DFT results

Eu2AlTaO6 (C2/m) / PBE / calculated band gap 0.2 eV